1. NiSi in Pmmn, Fe substituting for Ni, 1 in 16: r²SCAN substitution energy E_sub 0.48 eV
2. ZrGe in Pnma: r2SCAN+D3(BJ) electronic density of states near the Fermi level (within about 0.4 eV) 0.291 states/eV per atom
3. In₄GaP₂As₃ in P1, neutral V_P (next to 1 Ga and 3 In), 30 atoms per supercell, pure elements as reference: PET-OMat-S (machine-learned potential) defect formation enthalpy ΔHf 2.28 eV
4. Ti2CSb in R-3m, (11-20) surface, 9.6 Å film: r2SCAN+rVV10 calculated bandgap energy 0.00 eV
5. yttrium gallium copper oxide (Y₃GaCu₄O₈) in C2/m: r²SCAN ΔEf -2.29 eV per atom
6. La3AuZn2 in P4/mmm, (110) surface, 7.9 Å film: r2SCAN+SOC (remark: doubtful) electronic density of states near the Fermi level (within about 0.2 eV) 1.004 states/eV per atom
7. intermetallic MoPt₂ in Immm, (100) slab, 8.2-Å-thick slab: HSE (remark: doubtful: it includes the strain energy of another functional's geometry) surface energy γ 2.59 J/m²
8. intermetallic TaNi₅ in Cmmm, (100) slab, 7.2-Å-thick slab: PET-OMat-S (machine-learned potential) surface energy γ 2.47 J/m²
9. intermetallic Pt₃Cu in P4/mmm, (110) slab, 7.7-Å-thick slab: vdW-DF2 electronic density of states near the Fermi level (within about 0.2 eV) 1.249 states/eV per atom
10. ZnWO4 in P2/c, V substituting for Zn, 1 in 4: GGA-PBEsol calculated widest DOS gap near the Fermi level EF 2.396 eV, calculated occupied-unoccupied gap 0.025 eV
11. Zr3NbC4 in Cmmm, B substituting for C (next to 2 Nb and 4 Zr), 12.5% B: r²SCAN a-axis lattice constant 6.608 Å, b lattice parameter 9.330 Å, lattice parameter c 3.298 Å, mean dopant-site bond length (CN = 6) 2.352 Å, relative change in mean atomic volume 1.269 %
12. intermetallic Sr₂AuAl in R3m, (112̄0) slab, 4.5-Å-thick slab: r²SCAN work function φ 2.85 eV
13. BaRh2Zn2 in I4/mmm: r²SCAN electronic density of states near the Fermi level (within about 0.4 eV) 0.459 states/eV per atom
14. strontium germanide (Sr₅Ge₃) in I4/mcm, Sb_Ge (9-fold site), 1-in-12 replacement: MACE-MPA-0 (machine-learned potential) substitution energy E_sub -0.65 eV
15. thallium gold iodide (TlAuI₆) in C2/m, (100) slab, 7.2-Å-thick slab: DFT-LDA surface energy γ 0.27 J/m²
16. CaGa2Sn in Pnma, (100) surface, 10.7 Å film: r²SCAN surface energy γ 0.65 J/m²
17. palladium gold telluride (Pd₈Au₂Te) in C2/m, (100) slab, 20.6-Å-thick slab: HSE work function φ 5.09 eV
18. ZrFeCo2 in C2/m, neutral Zr vacancy (20-fold site), 36-atom cell, from the pure elements: r²SCAN defect formation enthalpy ΔHf 3.27 eV
19. ruthenium thallium fluoride (RuTlF₆) in R3̄m: SCAN+rVV10 magnetic moment per atom 0.38 μ_B/atom
20. iron aluminum germanide (FeAlGe) in I4mm, Sb_Ge, 1-in-9 replacement: r²SCAN electronic density of states near the Fermi level (within about 0.4 eV) 0.188 states/eV per atom, spin polarization near the Fermi level 83.23 %, net spin magnetization integrated over the cell 10 Bohr magnetons, largest on-site spin moment 1.450 Bohr magnetons
21. intermetallic LaCo₂Ga₅ in Immm: DFT-LDA (remark: doubtful: it includes the strain energy of another functional's geometry) ΔEf -0.46 eV per atom
22. Ti2GaC MAX phase in P63/mmc, F substituting for C, 1 in 8: r²SCAN a-axis lattice constant 3.073 Å, lattice parameter c 13.29 Å, mean dopant-site bond length (CN = 6) 2.215 Å, relative change in mean atomic volume -0.188 %
23. ZrPtPd2 in P4/mmm: PET-OMAD-S (machine-learned potential) V/N 15.7 Å3/atom
24. Na₂HSI in P2₁/m, P_S, 1-in-8 replacement: RS-DDH calculated occupied-unoccupied gap 2.799 eV, net spin magnetization integrated over the cell 1 Bohr magnetons